Q: What does r²SCAN on r²SCAN+rVV10 geometries give for a surface Cu atom (bonded to 9 Cu; level with the surface's top heavy atom; one of 16 alike) of bare Cu(111)?
A: The Bader charge of Cu (ground state) is -0.03 e and the Bader charge of Cu (with the core hole, counting its charge) is 0.45 e.